Within dielectric-dependent PBE0, Ba0.7Si0.3O0.95N0.24 deposited on GaN (remark: a learned potential made the glass) is found to have a calculated band gap of the dielectric of 3.914 eV. Within dielectric-dependent PBE0, Be0.5Zr0.5O1.09N0.27 deposited on monolayer WS2 (remark: a learned potential made the glass; this method failed its lab check) is found to have a calculated band gap of the dielectric of 4.616 eV. Within dielectric-dependent PBE0, Al0.9Mg0.1O1.45 deposited on Ge (remark: a learned potential made the glass; this method failed its lab check) is found to have a calculated band gap of the dielectric of 7.085 eV. Within dielectric-dependent PBE0, Si0.8La0.2O1.16N0.5 deposited on Si (remark: a learned potential made the glass; this method failed its lab check) is found to have a calculated band gap of the dielectric of 6.077 eV. Within dielectric-dependent PBE0, amorphous Ti0.9Zn0.1O1.38N0.35 on GaN (remark: a learned potential made the glass) is found to have a calculated band gap of the dielectric of 3.416 eV. GeO2 deposited on GaN was studied in dielectric-dependent PBE0 (remark: a learned potential made the glass), where its calculated band gap of the dielectric equals 6.645 eV. AlN0.14O1.29 deposited on 3C-SiC was studied in dielectric-dependent PBE0 (remark: a learned potential made the glass; this method failed its lab check), where its calculated band gap of the dielectric equals 6.480 eV. Within dielectric-dependent PBE0, amorphous Si0.8Ta0.2O2.1 on GaSb (remark: a learned potential made the glass; this method failed its lab check) is found to have a calculated band gap of the dielectric of 8.245 eV. Si0.8Al0.2O1.38N0.35 deposited on monolayer MoS2 was studied in dielectric-dependent PBE0 (remark: a learned potential made the glass; this method failed its lab check), where its calculated band gap of the dielectric equals 7.480 eV. Within dielectric-dependent PBE0, Nb0.9Si0.1O2.45 deposited on monolayer MoS2 (remark: a learned potential made the glass; this method failed its lab check) is found to have a calculated band gap of the dielectric of 5.220 eV. amorphous Al0.7Si0.3O1.65 on monolayer WS2 was studied in dielectric-dependent PBE0 (remark: a learned potential made the glass; this method failed its lab check), where its calculated band gap of the dielectric equals 7.866 eV. BN0.6O0.6 deposited on monolayer WS2 was studied in dielectric-dependent PBE0 (remark: a learned potential made the glass; this method failed its lab check), where its calculated band gap of the dielectric equals 6.899 eV.